[r2SCAN+rVV10] InSn3Sb (Imma), (010) surface: work function φ = 4.26 eV
[DFT (PBEsol)] MnFe2B (Pnma), (110) surface: work function φ = 4.94 eV
[r2SCAN meta-GGA] tetragonal ordered Sr0.5Ca0.5NiO2(112) surface (I4/mmm): work function φ = 4.36 eV
[r2SCAN meta-GGA] cubic MnIrBe2(110) surface (Fm-3m): work function φ = 4.82 eV
[r2SCAN meta-GGA] FeCo2B (Pnma), (121) surface: work function φ = 4.77 eV
[r2SCAN meta-GGA] monoclinic MoCo(11-1) surface (P2_1/m): work function φ = 4.47 eV
[r2SCAN meta-GGA] orthorhombic TaIrSi(210) surface (Pnma): work function φ = 4.74 eV
[r2SCAN meta-GGA] Hf3Zn11 (Immm), (011) surface: work function φ = 4.36 eV
[r2SCAN meta-GGA] Ta19Ir18Cu3 (P4/nmm), (001) surface: work function φ = 4.25 eV
[r2SCAN meta-GGA] tetragonal NaVS2(102) surface (I-42d): work function φ = 4.30 eV
[DFT (PBEsol)] tetragonal Ni6PtGa(111) surface (P4/mmm): work function φ = 4.83 eV
[r2SCAN meta-GGA] Cs2PtHg (P-3m1), (21-30) surface: work function φ = 1.88 eV
[r2SCAN meta-GGA] tetragonal Co2RhGa4(112) surface (I4/mmm): work function φ = 4.54 eV
[r2SCAN meta-GGA] tetragonal WRe3(111) surface (P4_2/mmc): work function φ = 4.44 eV
[DFT (PBEsol)] Ti4MnAl3 (P4/mmm), (421) surface: work function φ = 3.94 eV
[r2SCAN meta-GGA] trigonal Sc2Au4ZnAl(01-12) surface (P-3m1): work function φ = 3.98 eV
[r2SCAN meta-GGA] tetragonal Y4MgIrSi2(411) surface (I4/mcm): work function φ = 3.37 eV
[r2SCAN meta-GGA] trigonal ScW2Re2C4(0001) surface (P-3m1): work function φ = 3.25 eV
[r2SCAN meta-GGA] orthorhombic WMn2B4(110) surface (Immm): work function φ = 4.73 eV
[r2SCAN meta-GGA] orthorhombic Cr2CoP3(001) surface (Pnma): work function φ = 5.25 eV
[r2SCAN meta-GGA] orthorhombic Li2Pt5Al(021) surface (Pbam): work function φ = 4.41 eV
[r2SCAN meta-GGA] orthorhombic Mn3Pd(010) surface (Immm): work function φ = 3.82 eV
[r2SCAN meta-GGA] orthorhombic NbNiGe(013) surface (Pnma), no spin: work function φ = 4.39 eV
[r2SCAN meta-GGA] rhombohedral Sm2Mn2Co15(01-12) surface (R-3m): work function φ = 3.80 eV
[r2SCAN meta-GGA] cubic TiMnFeAl(110) surface (F-43m): work function φ = 4.47 eV
[r2SCAN meta-GGA] orthorhombic MnGa(100) surface (Pmma): work function φ = 4.52 eV
[r2SCAN meta-GGA] orthorhombic Pt3Ga2As(031) surface (Pnma): work function φ = 4.63 eV
[r2SCAN meta-GGA] monoclinic Co6Al19(11-1) surface (C2/m), no spin: work function φ = 4.22 eV
[r2SCAN meta-GGA] cubic Mn3Ga(110) surface (Pm-3m): work function φ = 4.05 eV
[r2SCAN meta-GGA] monoclinic iron monosilicide (FeSi) (P2_1/c), (104) slab: work function φ = 4.64 eV
[r2SCAN meta-GGA] cubic MnNiAs(110) surface (F-43m): work function φ = 4.44 eV
[r2SCAN meta-GGA] monoclinic Mn3PdP4(100) surface (P2_1/m): work function φ = 4.81 eV